Simulation summary

* SnIr<sub>2</sub>Te<sub>2</sub>S (#4), (001) surface: RPBE (remark: on (001), next to Ir) RPBE energy barrier for dissociative chemisorption of CH<sub>4</sub>(g) 0.68 eV, transition-state energy E<sub>TS</sub> for dissociative adsorption of CH<sub>4</sub> with the RPBE functional 0.68 eV, RPBE dissociative adsorption energy of CH<sub>4</sub> (adjacent fragments) 0.43 eV
* Rb<sub>4</sub>Ir<sub>4</sub>Pt<sub>4</sub>Ge<sub>3</sub>SiAs<sub>4</sub> (#5), (010) surface: RPBE (remark: on the second side of (010), C next to Rb, H to Rb and Si) RPBE energy barrier for dissociative chemisorption of CH<sub>4</sub>(g) 1.62 eV, transition-state energy E<sub>TS</sub> for dissociative adsorption of CH<sub>4</sub> with the RPBE functional 1.62 eV, RPBE dissociative adsorption energy of CH<sub>4</sub> (adjacent fragments) 1.53 eV